| compound | symmetry | system | functional | result |
|---|---|---|---|---|
| CrMnNaO4 | No. 62 | - | r2SCAN+U | net spin moment 0.00 Bohr magnetons per atom |
| IrLaO3 | No. 63 | - | hybrid DFT (HSE06) | theoretical E_g 2.42 eV |
| Re3ScB4 | No. 176 | spin-restricted | DFT (r2SCAN) | formation energy from the elements -0.46 eV atom⁻¹ |
| MoNbO5Cl | No. 6 | - | r2SCAN+rVV10 | V/N 15.6 Å3/atom |
| Co10Mn4TaGe5 | No. 87 | - | DFT (r2SCAN) | V/N 11.9 Å3/atom |
| Na3CO3F | No. 167 | - | DFT (r2SCAN) | net spin moment 0.00 Bohr magnetons per atom |
| Sr2AsBr | No. 166 | - | DFT (PBE) | formation energy from the elements -1.60 eV atom⁻¹ |
| InKBr2 | No. 123 | - | hybrid DFT (HSE06) | theoretical direct band gap 2.12 eV |